First-principles data

W on Hf's site in amorphous Hf2Si2O5N2 was studied in HSE06 (remark: this method missed its lab check in oxides; a learned potential made the glass; only 3 of 6 sites gave a value), where its standard deviation of the site distribution of vertical levels for the 0 to -1 transition, referenced to the valence band top equals 0.05 eV.
Interstitial C (C(i)) in amorphous Hf33.33O66.67 (mean value for the sites sampled) was studied in HSE06 (remark: this method missed its lab check; a learned potential made the glass), where its E_t − E_V, vertical transition +3 → +4 equals 1.00 eV, its E_c − E_vert(+3→+4) equals 4.61 eV, its E_t − E_V, vertical transition +3 → +2 equals 4.48 eV, its E_c − E_vert(+3→+2) equals 1.14 eV, its E_t − E_V, vertical transition +1 → +2 equals 2.02 eV and its E_c − E_vert(+1→+2) equals 3.60 eV.
amorphous 47.1Ta2O5–52.9SiO2 (mol%) was studied in r2SCAN+rVV10 (remark: a learned potential made the glass), where its mass per unit volume equals 5.52 g/cc.
amorphous C56H28Si11O5 (1.690 g/cc) was studied in r2SCAN+rVV10 (remark: a learned potential made the glass), where its harmonic phonon specific heat at 500 K equals 1.37 J g⁻¹ K⁻¹ and its harmonic phonon specific heat at 600 K equals 1.53 J g⁻¹ K⁻¹.